Computed values

1. monoclinic ZrO2 (P21/c), interstitial F, net spin 2 μB at charge +1 and 1 μB at charge 0, in a metastable form at charge 0: DD-r2SCAN (remark: the same atoms are lower as another defect; such values missed their lab check) effective phonon energy (charge +1, along the +1/0 configuration coordinate) 33 meV, relaxation energy (charge 0, from the geometry of charge +1) 1.61 eV, Huang Rhys factor (charge 0, from the geometry of charge +1) 41, effective phonon energy (charge 0, along the +1/0 configuration coordinate) 36 meV, emission width at 0 K (electron capture at charge +1) 0.61 eV
2. monoclinic HfO2 (P21/c), Al on Hf's site next to interstitial H, net spin 1 μB at charge +1 and 0 μB at charge 0: hybrid DFT (HSE06) (remark: the same atoms are lower as another defect; such values missed their lab check) effective phonon energy (charge +1, along the +1/0 configuration coordinate) 28 meV, relaxation energy (charge 0, from the geometry of charge +1) 1.26 eV, Huang Rhys factor (charge 0, from the geometry of charge +1) 35, effective phonon energy (charge 0, along the +1/0 configuration coordinate) 32 meV, emission width at 0 K (electron capture at charge +1) 0.55 eV
3. InGaZnO4 (IGZO) (P2/m), Li_Zn-Vac_In complex, ordered-cation cell, In site, coordination number 6 (O), d_avg = 2.19 Å, M = 3 μB (q = +1), M = 2 μB (q = 0): hybrid DFT (HSE06) (remark: the same atoms are lower as another defect; such values missed their lab check) effective phonon energy (charge +1, along the +1/0 configuration coordinate) 26 meV, relaxation energy (charge 0, from the geometry of charge +1) 1.27 eV, Huang Rhys factor (charge 0, from the geometry of charge +1) 36, effective phonon energy (charge 0, along the +1/0 configuration coordinate) 32 meV, emission width at 0 K (electron capture at charge +1) 0.53 eV
4. β-Si3N4 (P63/m), N on Si's site, net spin 1 μB at charge +2 and 0 μB at charge +1: hybrid DFT (HSE06) (remark: a lower electronic state was found; one vibration describes it poorly; such values missed their lab check) effective phonon energy (charge +2, along the +2/+1 configuration coordinate) 45 meV, Huang Rhys factor (charge +1, from the geometry of charge +2) 20, effective phonon energy (charge +1, along the +2/+1 configuration coordinate) 62 meV, emission width at 0 K (electron capture at charge +2) 0.41 eV